Relaxed structures from a DFT study of Al on Zn's site at the threading screw (c-type) dislocation in ZnO (P63mc)

They can include metastable forms and reference structures, such as a clean host or a free molecule. Learned potentials proposed many of the starting structures, and made any amorphous part.

The defect in the dipole's cell (AlO336Zn335, charge +1), relaxed in r2SCAN:
672
Lattice="17.7143 -19.567 2.6031 20.9673 19.567 -2.603 0 0 10.4225" pbc="T T T"
O 27.647 12.121 -1.491
O 18.045 12.108 -1.398
O 16.446 14.876 -1.381
O 21.228 12.131 -1.266
O 24.442 12.13 -1.298
O 19.603 14.969 -1.156
Zn 14.757 10.232 -1.068
O 22.825 14.956 -1.104
Zn 16.402 7.475 -0.862
Zn 27.703 10.244 -0.911
Zn 16.375 12.983 -0.853
Zn 26.101 7.435 -0.771
Zn 18.007 10.235 -0.795
O 21.197 17.772 -0.835
Zn 19.621 7.437 -0.674
Zn 21.231 10.248 -0.68
Zn 24.468 10.248 -0.717
Zn 26.084 13.046 -0.707
Zn 18.005 4.65 -0.587
Zn 22.863 7.443 -0.643
Zn 22.84 13.048 -0.598
Zn 19.601 13.059 -0.647
Zn 24.515 4.639 -0.531
Zn 21.252 4.652 -0.482
Zn 17.952 15.854 -0.542
Zn 21.208 15.842 -0.404
Zn 19.638 1.88 -0.239
Zn 22.886 1.874 -0.221
O 35.594 1.871 -0.247
O 5.112 4.647 -0.114
O 32.302 1.937 -0.023
Zn 24.445 -0.893 0.137
Zn 1.852 0.903 0.094
Zn 5.097 0.894 0.09
Zn 37.277 0.895 0.145
O 8.297 4.766 0.08
Zn 14.605 -0.885 0.177
Zn 8.301 0.849 0.184
O 9.764 2.119 0.167
O 34.019 4.661 0.229
Zn 27.644 -0.853 0.278
Zn 33.929 0.884 0.264
O 9.993 7.447 0.413
Zn 16.349 -3.657 0.515
Zn 6.718 3.664 0.496
Zn 26.054 -3.672 0.562
O 11.649 4.636 0.596
O 11.599 10.249 0.564
O 30.975 -4.65 0.707
Zn 11.539 1.541 0.747
O 30.832 4.654 0.729
O 13.219 7.457 0.78
Zn 13.13 -3.579 0.854
Zn 30.848 -1.572 0.863
Zn 9.826 3.917 0.918
Zn 8.28 6.571 0.851
O 29.253 7.451 0.928
O 14.814 10.268 0.913
Zn 27.602 -6.592 0.951
Zn 29.147 -3.95 1.024
Zn 32.498 3.591 0.97
O 8.27 -4.608 1.085
O 13.447 1.988 1.075
O 14.843 4.69 1.129
O 16.435 7.465 1.117
O 27.633 10.246 1.067
O 16.398 13.109 1.122
Zn 11.563 -6.483 1.242
O 32.76 -1.989 1.179
O 9.947 -1.708 1.192
O 27.658 4.611 1.191
Zn 11.542 6.516 1.211
O 26.043 7.437 1.206
O 18.024 10.282 1.182
Zn 30.867 -6.533 1.331
O 29.335 1.72 1.32
O 19.624 7.439 1.305
O 22.838 7.444 1.338
O 21.223 10.274 1.3
O 24.432 10.273 1.262
O 19.608 13.113 1.332
O 26.03 13.093 1.274
Zn 9.949 -9.307 1.389
O 5.087 -4.614 1.399
O 18.008 4.608 1.393
Zn 30.926 6.513 1.366
Zn 13.142 9.327 1.381
O 22.817 13.093 1.381
O 17.971 15.942 1.437
Zn 9.964 -3.682 1.502
O 21.232 4.617 1.499
O 24.461 4.616 1.453
Zn 29.304 9.325 1.545
Zn 8.342 -6.502 1.612
O 6.695 -1.807 1.573
O 26.061 1.817 1.647
Zn 29.339 3.691 1.612
Zn 13.154 3.823 1.646
Zn 14.761 6.58 1.647
Zn 14.737 12.127 1.551
O 21.193 15.905 1.574
O 3.475 -1.805 1.736
O 35.666 -1.752 1.729
O 16.365 1.768 1.655
O 19.604 1.806 1.743
Zn 27.702 6.515 1.718
Zn 16.372 9.343 1.7
Zn 27.657 12.089 1.748
Zn 32.477 -3.832 1.753
O 22.845 1.811 1.761
Zn 26.063 9.313 1.804
Zn 17.97 12.14 1.834
Zn 16.304 14.955 1.815
Zn 17.981 6.516 1.896
Zn 19.598 9.322 1.887
Zn 22.833 9.327 1.926
Zn 24.442 12.127 1.932
Zn 6.746 -3.737 1.998
Zn 16.346 3.721 1.986
Zn 21.222 6.524 2.006
Zn 24.461 6.523 1.957
Zn 21.199 12.13 1.962
O 17.934 -0.993 2.079
O 21.21 -0.98 2.077
O 24.472 -0.982 2.127
O 1.846 0.986 2.078
O 5.116 0.987 2.079
O 37.252 1.004 2.129
Zn 26.105 3.746 2.075
Zn 19.55 14.94 2.076
Zn 22.809 14.919 2.125
Zn 3.492 -3.731 2.168
O 14.568 -1.05 2.212
O 8.346 1.015 2.186
Zn 19.597 3.733 2.173
Zn 22.849 3.736 2.195
O 27.691 -1.009 2.28
Zn 8.249 -0.922 2.268
Zn 11.052 -0.639 2.254
Zn 14.644 0.957 2.276
O 33.883 1.064 2.297
O 19.566 -14.917 2.439
O 19.581 -3.753 2.362
O 22.836 -3.752 2.39
Zn 5.106 -0.955 2.435
Zn 33.95 -0.957 2.376
Zn 30.365 0.609 2.396
Zn 17.971 0.947 2.448
Zn 27.581 0.919 2.372
Zn 21.16 17.703 2.385
O 16.296 -14.919 2.547
O 16.327 -3.753 2.493
Zn 1.864 -0.947 2.487
Zn 37.293 -0.942 2.497
Zn 21.217 0.95 2.487
Zn 24.453 0.956 2.484
O 6.742 3.755 2.487
O 17.954 -12.133 2.637
O 21.202 -12.124 2.599
O 19.584 -9.328 2.638
O 17.966 -6.53 2.606
O 21.206 -6.53 2.553
O 26.086 -3.757 2.555
O 24.421 -12.088 2.717
O 22.818 -9.313 2.67
O 24.456 -6.539 2.657
O 11.544 1.121 2.693
O 14.712 -12.116 2.843
O 16.349 -9.338 2.758
O 14.727 -6.567 2.813
O 13.079 -3.795 2.841
Zn 16.299 -1.805 2.845
Zn 19.573 -1.83 2.795
Zn 22.825 -1.83 2.824
O 30.86 -1.141 2.805
Zn 3.484 1.827 2.801
O 8.346 6.563 2.828
O 26.072 -9.346 2.86
O 27.677 -6.572 2.928
Zn 6.708 1.825 2.907
Zn 35.636 1.808 2.909
O 9.949 3.848 2.87
Zn 17.959 -15.885 3.019
Zn 21.195 -15.889 2.99
O 13.106 -9.311 3.025
O 29.276 -3.861 2.975
Zn 26.04 -1.832 2.975
O 32.445 3.784 2.958
O 9.99 9.31 3.015
Zn 17.977 -4.621 3.116
Zn 21.201 -4.626 3.062
Zn 5.093 4.63 3.107
Zn 14.725 -15.903 3.205
Zn 19.592 -13.086 3.184
Zn 22.806 -13.088 3.227
O 11.484 -12.107 3.156
Zn 19.597 -7.444 3.225
O 11.489 -6.5 3.223
Zn 24.425 -4.634 3.154
Zn 9.815 1.918 3.213
O 11.604 6.489 3.194
Zn 16.369 -13.086 3.3
Zn 17.993 -10.273 3.304
Zn 21.202 -10.265 3.263
Zn 16.394 -7.455 3.349
Zn 22.807 -7.433 3.255
O 30.927 -6.501 3.313
Zn 14.777 -4.665 3.312
Zn 29.129 -1.943 3.32
Zn 24.398 -10.241 3.384
O 9.884 -9.304 3.366
Zn 26.006 -7.472 3.447
Zn 13.195 -1.929 3.4
Zn 8.252 4.677 3.385
Zn 34.129 4.665 3.443
O 30.856 6.523 3.352
O 13.21 9.285 3.361
Zn 14.772 -10.249 3.498
Zn 27.572 -4.691 3.478
O 9.756 -3.835 3.472
Zn 32.54 1.922 3.501
O 29.249 9.323 3.526
O 14.817 12.103 3.528
Zn 13.152 -13.071 3.572
Zn 27.643 -10.251 3.64
Zn 13.167 -7.434 3.647
O 8.243 -6.544 3.592
O 13.15 3.584 3.616
O 29.162 3.838 3.599
O 14.797 6.455 3.621
Zn 9.927 7.438 3.632
O 32.466 -3.583 3.721
O 27.62 6.551 3.701
O 16.416 9.283 3.676
O 27.626 12.115 3.727
Zn 11.557 -10.241 3.805
Zn 29.247 -7.445 3.756
Zn 11.54 -4.608 3.81
Zn 11.479 4.634 3.85
O 26.025 9.325 3.784
Zn 11.541 10.247 3.799
O 18.022 12.114 3.81
O 16.427 14.943 3.788
Zn 30.914 4.647 3.883
O 18.013 6.462 3.875
O 24.436 6.476 3.939
O 19.625 9.291 3.865
O 22.832 9.304 3.906
O 21.222 12.128 3.943
O 24.433 12.146 3.911
Zn 9.947 -7.44 4.011
Zn 30.804 -4.65 3.958
O 6.663 -3.645 3.988
O 11.339 -1.389 3.959
O 16.386 3.645 3.964
O 21.229 6.479 3.984
Zn 13.127 7.431 4.027
O 3.446 -3.669 4.148
O 30.75 1.337 4.109
O 26.056 3.649 4.069
Zn 29.304 7.466 4.141
Zn 14.753 10.234 4.145
O 19.603 14.952 4.059
O 22.827 14.959 4.106
O 8.162 -0.793 4.248
O 19.61 3.675 4.152
O 22.834 3.674 4.176
Zn 9.544 -2.138 4.343
O 14.63 0.84 4.276
O 27.559 0.797 4.349
Zn 12.793 1.726 4.33
Zn 14.699 4.606 4.321
Zn 16.358 7.427 4.345
Zn 27.682 10.242 4.309
Zn 16.359 13.044 4.323
Zn 8.261 -4.755 4.367
Zn 32.075 -1.739 4.444
O 5.036 -0.875 4.415
O 33.906 -0.794 4.377
O 17.953 0.89 4.425
Zn 28.925 2.143 4.446
Zn 26.047 7.484 4.445
Zn 17.981 10.236 4.406
O 21.205 17.764 4.367
O 1.817 -0.883 4.466
O 37.242 -0.87 4.473
O 21.205 0.892 4.467
O 24.424 0.878 4.464
Zn 27.631 4.765 4.459
Zn 19.593 7.437 4.533
Zn 21.213 10.246 4.531
Zn 24.444 10.268 4.496
Zn 26.074 13.061 4.506
Zn 5.086 -4.648 4.625
Zn 17.952 4.636 4.626
Zn 22.834 7.45 4.57
Zn 19.59 13.043 4.562
Zn 22.829 13.054 4.614
Zn 21.213 4.655 4.729
Zn 24.456 4.652 4.681
Zn 17.955 15.822 4.68
O 16.359 -1.873 4.834
O 19.608 -1.874 4.777
O 22.873 -1.877 4.806
O 3.497 1.876 4.783
Zn 16.257 1.856 4.787
Zn 21.207 15.837 4.802
Zn 6.657 -1.867 4.894
Zn 35.554 -1.838 4.857
O 6.798 1.862 4.892
O 35.645 1.904 4.901
O 17.942 -15.807 4.999
O 21.2 -15.816 4.971
O 21.228 -4.649 5.042
Zn 3.443 -1.873 4.972
O 26.169 -1.867 4.961
Zn 19.567 1.875 4.964
Zn 22.815 1.877 4.999
Zn 26.028 1.867 4.972
O 24.496 -4.65 5.138
O 17.971 -4.647 5.096
O 10.126 1.88 5.143
O 5.137 4.639 5.09
O 14.681 -15.803 5.19
O 19.59 -13.037 5.163
O 22.83 -13.032 5.208
O 21.215 -10.237 5.242
O 19.598 -7.443 5.205
O 22.846 -7.433 5.235
O 16.342 -13.036 5.28
O 17.982 -10.256 5.282
O 16.379 -7.481 5.327
O 14.79 -4.762 5.292
O 29.5 -1.89 5.25
Zn 17.989 -0.888 5.301
Zn 21.232 -0.901 5.305
Zn 1.867 0.907 5.305
Zn 5.131 0.896 5.307
Zn 37.299 0.903 5.346
Zn 17.945 -17.733 5.426
O 24.45 -10.229 5.36
O 26.089 -7.458 5.423
O 27.746 -4.662 5.448
O 13.323 -2.111 5.376
Zn 24.49 -0.898 5.356
Zn 14.788 -0.841 5.394
Zn 8.476 0.889 5.39
O 8.401 4.646 5.355
O 14.728 -10.232 5.477
Zn 27.833 -0.905 5.488
Zn 34.092 0.873 5.481
O 33.966 4.726 5.502
O 13.111 -13.02 5.56
O 13.1 -7.443 5.63
Zn 19.606 -3.676 5.596
Zn 22.843 -3.685 5.618
O 32.641 2.277 5.555
O 10.006 7.436 5.612
Zn 19.586 -14.939 5.67
O 29.337 -7.466 5.736
Zn 16.371 -3.657 5.706
Zn 6.735 3.662 5.725
Zn 16.359 -14.941 5.776
Zn 21.204 -12.118 5.831
O 11.498 -10.24 5.786
Zn 17.998 -6.476 5.833
Zn 21.214 -6.479 5.787
O 11.442 -4.629 5.808
Zn 26.075 -3.672 5.798
O 11.636 4.633 5.823
O 11.601 10.238 5.778
Zn 17.996 -12.132 5.869
Zn 19.603 -9.298 5.869
Zn 22.811 -9.287 5.907
Zn 24.442 -6.481 5.893
O 30.966 -4.661 5.93
O 30.974 4.617 5.92
Zn 24.398 -12.101 5.964
Zn 16.404 -9.325 5.993
O 9.876 -7.446 5.994
Zn 11.547 -1.531 5.953
Zn 8.332 6.489 6.046
O 13.207 7.433 6.004
Zn 14.791 -12.105 6.051
Zn 26.038 -9.315 6.092
Zn 14.815 -6.562 6.065
Zn 27.662 -6.507 6.147
Zn 13.264 -3.905 6.128
Zn 30.874 1.47 6.069
Zn 9.956 3.584 6.064
O 29.256 7.461 6.128
O 14.814 10.243 6.123
Zn 29.291 -3.606 6.165
Al 32.579 3.894 6.243
Zn 13.169 -9.304 6.255
O 8.249 -4.682 6.342
O 9.638 -1.981 6.286
O 14.82 4.606 6.294
O 16.419 7.431 6.321
O 27.651 10.284 6.29
O 16.448 13.017 6.303
Zn 11.566 -12.101 6.383
Zn 11.553 -6.504 6.425
O 13.141 1.71 6.402
O 28.998 2.007 6.392
O 27.664 4.703 6.438
Zn 11.527 6.487 6.448
O 26.035 7.473 6.425
O 18.034 10.235 6.384
O 32.468 -1.731 6.504
O 19.63 7.425 6.513
O 22.844 7.441 6.55
O 21.233 10.266 6.511
O 24.436 10.286 6.475
O 19.627 13.092 6.543
O 26.051 13.108 6.486
Zn 9.953 -9.31 6.596
Zn 30.853 -6.514 6.57
O 5.084 -4.599 6.606
O 18.009 4.61 6.61
Zn 30.927 6.557 6.561
Zn 13.143 9.306 6.59
O 22.833 13.094 6.592
Zn 13.124 3.688 6.712
O 21.244 4.613 6.71
O 24.477 4.611 6.662
Zn 14.754 12.105 6.743
O 18.016 15.927 6.669
Zn 32.447 -3.716 6.816
O 16.393 1.809 6.784
Zn 14.749 6.504 6.82
Zn 29.314 9.343 6.756
O 21.23 15.899 6.782
Zn 8.331 -6.569 6.86
Zn 9.937 -3.812 6.859
O 6.721 -1.761 6.867
O 35.704 -1.81 6.85
O 19.614 1.809 6.947
O 26.096 1.775 6.945
Zn 16.37 9.311 6.9
O 3.48 -1.798 6.954
O 22.857 1.806 6.98
Zn 29.312 3.819 6.976
Zn 27.691 6.594 6.975
Zn 26.073 9.353 7.025
Zn 18.01 12.079 7.046
Zn 17.982 6.518 7.106
Zn 19.614 9.304 7.099
Zn 22.845 9.324 7.139
Zn 24.465 12.141 7.144
Zn 16.431 14.804 7.066
Zn 6.744 -3.712 7.199
Zn 16.346 3.741 7.208
Zn 21.23 6.518 7.218
Zn 24.468 6.521 7.171
Zn 21.224 12.121 7.176
O 17.97 -0.983 7.289
O 21.236 -0.979 7.288
O 24.508 -0.992 7.339
O 1.869 0.985 7.288
O 5.147 0.999 7.292
O 37.288 0.989 7.332
Zn 26.123 3.728 7.274
Zn 19.603 14.916 7.286
Zn 22.846 14.918 7.337
O 17.938 -17.679 7.408
Zn 3.492 -3.725 7.385
O 14.742 -1.012 7.396
O 8.514 1.054 7.426
Zn 19.605 3.735 7.378
Zn 22.863 3.733 7.411
Zn 8.444 -0.95 7.489
O 27.865 -1.043 7.519
Zn 12.034 0.646 7.464
Zn 14.838 0.927 7.48
O 34.084 1.002 7.454
O 22.854 -3.758 7.599
O 19.601 -3.75 7.577
Zn 34.152 -0.947 7.563
Zn 31.347 -0.691 7.568
Zn 17.982 0.959 7.645
Zn 27.794 0.955 7.592
Zn 21.237 17.692 7.605
O 19.575 -14.917 7.651
O 16.347 -3.752 7.696
Zn 37.304 -0.957 7.692
Zn 1.865 -0.947 7.698
Zn 5.114 -0.941 7.66
Zn 24.471 0.945 7.711
Zn 21.224 0.951 7.699
O 6.756 3.755 7.705
O 16.291 -14.906 7.761
O 17.968 -12.13 7.849
O 21.219 -12.13 7.811
O 19.596 -9.33 7.849
O 17.978 -6.533 7.813
O 21.218 -6.535 7.766
O 26.104 -3.756 7.777
O 24.461 -12.132 7.939
O 22.836 -9.328 7.884
O 24.465 -6.536 7.872
O 11.545 -1.117 7.9
O 14.739 -12.091 8.033
O 16.365 -9.331 7.97
O 14.749 -6.558 8.041
Zn 19.603 -1.825 8.011
Zn 22.855 -1.835 8.03
O 30.921 1.102 7.987
Zn 3.509 1.832 8.008
O 32.545 3.847 8.024
O 8.36 6.566 8.022
O 26.079 -9.352 8.068
O 27.697 -6.581 8.121
O 13.142 -3.844 8.081
Zn 16.381 -1.819 8.118
Zn 26.123 -1.814 8.127
Zn 6.785 1.809 8.057
O 10.008 3.796 8.052
Zn 17.961 -15.877 8.228
Zn 21.208 -15.886 8.199
O 13.113 -9.302 8.235
O 29.341 -3.802 8.153
Zn 35.728 1.813 8.196
O 9.984 9.306 8.227
Zn 17.998 -4.625 8.317
Zn 21.22 -4.63 8.273
Zn 5.107 4.619 8.328
Zn 14.735 -15.899 8.401
Zn 19.605 -13.086 8.398
Zn 22.822 -13.097 8.442
O 11.489 -12.081 8.366
Zn 19.608 -7.446 8.436
O 11.491 -6.484 8.409
Zn 24.445 -4.63 8.377
Zn 13.274 -1.912 8.421
O 11.602 6.499 8.429
Zn 16.382 -13.074 8.514
Zn 18.006 -10.272 8.519
Zn 21.213 -10.27 8.475
Zn 22.821 -7.444 8.466
Zn 32.647 1.89 8.497
Zn 8.31 4.667 8.522
O 30.876 6.476 8.534
Zn 24.42 -10.272 8.588
O 9.887 -9.277 8.578
Zn 16.415 -7.455 8.575
Zn 26.024 -7.471 8.643
O 30.927 -6.516 8.55
Zn 14.841 -4.668 8.597
Zn 27.639 -4.684 8.611
Zn 9.892 1.933 8.614
O 13.211 9.299 8.57
Zn 14.787 -10.227 8.711
Zn 29.212 -1.95 8.723
O 13.331 3.834 8.682
Zn 34.23 4.69 8.704
O 29.26 9.291 8.735
O 14.83 12.098 8.726
Zn 13.189 -12.96 8.802
Zn 27.645 -10.269 8.848
Zn 13.171 -7.422 8.848
O 8.297 -6.449 8.836
O 32.642 -3.831 8.787
O 9.943 -3.578 8.828
O 14.849 6.542 8.801
O 29.36 3.584 8.936
O 27.682 6.456 8.947
Zn 9.924 7.435 8.852
O 16.436 9.315 8.881
Zn 11.559 -10.211 9.024
Zn 29.247 -7.456 8.977
Zn 11.549 4.612 9.02
O 26.052 9.292 9.001
Zn 11.537 10.237 9.007
Zn 11.614 -4.624 9.063
Zn 30.869 -4.634 9.132
O 18.035 6.474 9.088
O 24.463 6.467 9.149
O 19.643 9.289 9.078
O 22.845 9.299 9.117
Zn 9.967 -7.417 9.245
O 6.706 -3.639 9.177
O 11.744 1.383 9.174
O 16.427 3.649 9.198
Zn 31.009 4.635 9.181
O 21.251 6.478 9.197
Zn 13.144 7.441 9.219
O 31.054 -1.359 9.296
O 26.107 3.65 9.254
O 3.484 -3.669 9.363
O 19.648 3.675 9.359
O 22.874 3.676 9.39
Zn 29.338 7.438 9.374
Zn 8.393 -4.596 9.534
Zn 10.302 -1.716 9.542
O 8.462 -0.835 9.489
O 34.219 -0.782 9.543
O 14.921 0.795 9.461
Zn 6.737 -7.42 9.558
O 5.135 -0.884 9.637
O 27.854 0.846 9.594
O 18.047 0.88 9.625
Zn 13.538 2.139 9.555
Zn 27.78 4.608 9.638
Zn 14.827 4.756 9.576
Zn 32.847 -2.141 9.659
O 1.882 -0.888 9.677
O 37.345 -0.871 9.672
O 21.265 0.893 9.678
O 24.519 0.89 9.688
Zn 29.687 1.713 9.664
Zn 5.14 -4.63 9.838
O 19.577 -1.872 9.993
O 22.841 -1.877 10.013
Zn 6.833 -1.847 9.998
O 3.474 1.877 9.99
O 6.727 1.877 10.047
O 16.281 -1.86 10.102
O 26.085 -1.878 10.116
Zn 16.427 1.872 10.104
Zn 26.201 1.854 10.072
O 17.956 -15.81 10.207
O 21.21 -15.811 10.179
Zn 3.52 -1.869 10.176
Zn 35.737 -1.867 10.176
O 17.94 -4.641 10.3
O 21.206 -4.649 10.253
O 14.719 -15.817 10.376
O 19.585 -13.032 10.375
O 22.825 -13.042 10.42
O 19.578 -7.438 10.416
O 22.826 -7.439 10.444
O 24.463 -4.656 10.357
O 12.953 -1.879 10.352
O 16.34 -13.028 10.492
O 17.964 -10.24 10.496
O 21.204 -10.239 10.453
Zn 17.948 -0.89 10.518
Zn 21.206 -0.899 10.516
Zn 17.971 -17.736 10.639
O 24.433 -10.248 10.564
O 26.044 -7.503 10.622
O 16.338 -7.438 10.551
O 27.63 -4.789 10.591
O 14.682 -4.646 10.567
O 14.724 -10.223 10.689
O 29.086 -2.149 10.696
O 13.128 -13 10.769
O 13.082 -7.438 10.828
Zn 19.584 -3.677 10.805
Zn 22.82 -3.682 10.831
Zn 19.597 -14.936 10.881
Zn 16.385 -14.933 10.988
Zn 21.205 -12.12 11.042
O 11.494 -10.245 11
O 29.321 -7.468 10.961
Zn 21.2 -6.479 10.997
O 11.45 -4.634 11.036
Zn 17.994 -12.119 11.081
Zn 19.596 -9.294 11.082
Zn 22.805 -9.294 11.113
Zn 17.982 -6.468 11.051
Zn 24.425 -6.489 11.097
Zn 24.404 -12.122 11.162
Zn 16.389 -9.291 11.206
O 9.884 -7.439 11.22
Zn 14.803 -12.086 11.291
Zn 26.017 -9.349 11.302
Zn 14.758 -6.483 11.261
Zn 13.164 -9.291 11.468
Zn 11.571 -12.106 11.602
O 17.922 -17.686 12.621
